Simulation summary

When O on the N site of a two-Si-coordinated N dangling bond near the interface of Si3N4 on the polar surfaces of GaN (2.5 Å into amorphous Si3N4 from interface 2 (N face, (000-1), of GaN)) is calculated with HSE06 (remark: one site in one model; one charge is only metastable; this method missed its lab check), the thermodynamic charge-state transition energy (-1/-2) from the valence band top of GaN is 3.57 eV.
We ran HSE06 on a nitrogen dangling bond with three Ga neighbours plus an added F atom, near the interface of an Al2SiO5 on GaN(0001) stack (1.2 Å deep in GaN, interface 2, N-face (000-1) GaN/Al2SiO5) (remark: one site in one model; a lower structure may be missing; the passivant doesn't stay bonded at the defect; the defect moves or rebonds away from this site; its depth differs with its charge; this method missed its lab check) and found that its thermodynamic charge-state transition energy (0/-1) from the valence band top of GaN is 0.30 eV and its thermodynamic charge-state transition energy (-1/-2) from the valence band top of GaN is 1.88 eV.